Computed values

The (101) facet of W-Co-Al compound WCo₅Al₄ [P4/mmm, #123] (film thickness 10.9 Å) was studied in r2SCAN, where its density of states within about 0.2 eV of the Fermi energy equals 0.652 states/eV per atom.

Within PBEsol+D3(BJ)-ATM, the (112̄0) facet of uranium copper phosphide UCu₂P₂ [P3̄m1, #164] (film thickness 5.8 Å) is found to have a density of states within about 0.2 eV of the Fermi energy of 0.993 states/eV per atom, a near-EF spin polarization of 96.21 % and a highest spin magnetic moment among all atomic sites of 1.996 μB.